First-principles data

ClCu3ErO8Se2 francisite by r²SCAN (remark: 4f levels left out; 4f moments left out) → gap slope with pressure -7.5 meV/GPa, theoretical gap slope with log volume 0.73 eV, theoretical least direct gap slope with log volume -1.24 eV, log moment slope with log volume 0.07, hydrostatic bulk modulus 97.1 GPa
BaMgSrTe3 (Pnma, no. 62) by r²SCAN+rVV10 → gap slope with pressure -74.8 meV/GPa, theoretical gap slope with log volume 2.45 eV, theoretical least direct gap slope with log volume 2.45 eV, hydrostatic bulk modulus 32.7 GPa
Ca2O4Ru (Pbca, no. 61) by r²SCAN → gap slope with pressure -16.6 meV/GPa, theoretical gap slope with log volume 2.25 eV, theoretical least direct gap slope with log volume 1.70 eV, log moment slope with log volume 0.56, hydrostatic bulk modulus 136 GPa
CoO24P6W3 (R3, no. 146) by r²SCAN+U → gap slope with pressure 7.3 meV/GPa, theoretical gap slope with log volume -0.48 eV, theoretical least direct gap slope with log volume -0.44 eV, log moment slope with log volume 0.11, hydrostatic bulk modulus 65.7 GPa